{"compound": "Ir(C5H7O2)(CO)₂ adsorbed on iridium (211)", "system": "acac: acetylacetonate", "method": "rev-vdW-DF2", "longest iridium-carbon bond length in the adsorbate [angstrom]": 2.11}